First-principles data

Task: estimate the r2SCAN+rVV10 result for a shorted capacitor of polar (Pca21) Hf0.5Zr0.5O2 (001) between Ti-ended TiN(111) electrodes (8 cation planes thick, ordered alloy, rock-salt TiN strained to fit the film, abrupt single-domain model, polarization counted from cubic fluorite, with 1/6 O added for each outermost cation at its top interface) (remark: not checked against measurements; sensitive to spin; such voltages were far off in lab checks, mostly with the wrong sign).
Answer: internal bias voltage at zero displacement field (top minus bottom electron barrier height) 0.13 V

Q: What does PBEsol on r2SCAN+rVV10 geometries give for a ferroelectric Pca2_1 Hf₀.₅Zr₀.₅O₂(111) film sandwiched between Ru(0001) electrodes under short-circuit conditions (6 cation planes thick, ordered alloy, hcp Ru strained to fit the film, abrupt single-domain model, polarization counted from cubic fluorite, with 1/4 O removed for each outermost cation at its top interface) (remark: not checked against measurements; such voltages were far off in lab checks, mostly with the wrong sign)?
A: The internal bias voltage at zero displacement field (top minus bottom electron barrier height) is -0.13 V.

Task: estimate the TASK on r2SCAN+rVV10 geometries result for a shorted MIM capacitor with a wurtzite Al₀.₆₇Sc₀.₃₃N(0001) dielectric and Al(111) electrodes (8 cation planes thick, ordered alloy with zigzag chains of the rarer cation, fcc Al strained to fit the film, abrupt single-domain model, with 1/3 H added for each outermost cation at its top interface) (remark: not checked against measurements; an electrode reconstructed; such voltages were far off in lab checks, mostly with the wrong sign).
Answer: internal bias voltage at zero displacement field (top minus bottom electron barrier height) -0.07 V

Q: What does PBEsol on r2SCAN+rVV10 geometries give for a shorted capacitor of wurtzite Al0.67Sc0.33N (0001) between Pt(111) electrodes (8 cation planes thick, ordered alloy with zigzag chains of the rarer cation, fcc Pt strained to fit the film, abrupt single-domain model, with 1/3 N removed and 1/3 O added for each outermost cation at its top interface) (remark: not checked against measurements; such voltages were far off in lab checks, mostly with the wrong sign)?
A: The internal bias voltage at zero displacement field (top minus bottom electron barrier height) is -0.23 V.

Q: What does LDA on r2SCAN+rVV10 geometries give for a ferroelectric Pca2_1 Hf₀.₅Zr₀.₅O₂(001) film sandwiched between W(110) electrodes under short-circuit conditions (8 cation planes thick, ordered alloy, bcc W strained to fit the film, abrupt single-domain model, polarization counted from cubic fluorite, with Ta in place of all the outermost cations and 1/2 O added for each outermost cation at its top interface) (remark: not checked against measurements; such voltages were far off in lab checks, mostly with the wrong sign)?
A: The internal bias voltage at zero displacement field (top minus bottom electron barrier height) is -0.14 V.

Q: What does RPBE on r2SCAN+rVV10 geometries give for a ferroelectric Pca2_1 Hf₀.₅Zr₀.₅O₂(001) film sandwiched between Mo(110) electrodes under short-circuit conditions (8 cation planes thick, ordered alloy, bcc Mo strained to fit the film, abrupt single-domain model, polarization counted from cubic fluorite, with 1/2 O removed and 1/2 N added for each outermost cation at its top interface) (remark: not checked against measurements; such voltages were far off in lab checks, mostly with the wrong sign)?
A: The internal bias voltage at zero displacement field (top minus bottom electron barrier height) is -0.09 V.

Q: What does RPBE on r2SCAN+rVV10 geometries give for a shorted SrRuO₃(001)/PbTiO₃(001)/SrRuO₃(001) MFM stack (tetragonal P4mm ferroelectric, SrO electrode termination) (17 cation planes thick, ending in TiO2, cubic perovskite SrRuO3 strained to fit the film, abrupt single-domain model, with Hf in place of all the outermost cations at its top interface) (remark: not checked against measurements; sensitive to spin; a band edge is near the Fermi level in r2SCAN+rVV10, so carriers may spill into the film; carriers spilled into the film in r2SCAN+rVV10, so barriers and fields reflect a pinned band edge, not the interface; such voltages were far off in lab checks, mostly with the wrong sign)?
A: The internal bias voltage at zero displacement field (top minus bottom electron barrier height) is -0.16 V.